Computed values

| formula | symmetry | method | result |
|---|---|---|---|
| HfTa2Ga intermetallic | Cmcm | DFT-r2SCAN | E_form -0.27 eV/atom |
| ordered Ga0.5Al0.5Te | P-6m2 | r2SCAN+rVV10 | me* 0.41 m_0 |
| KHgCrCl6 | P-31c | DFT-HSE06 | calculated Eg^dir 3.94 eV; calculated band gap including spin-orbit coupling 3.89 eV |
| Sc8SiSe4S3 | R-3m | DFT-r2SCAN | dNN(Sc–S) 2.59 Å; dNN(Sc–Si) 2.59 Å; dNN(Sc–Se) 2.77 Å |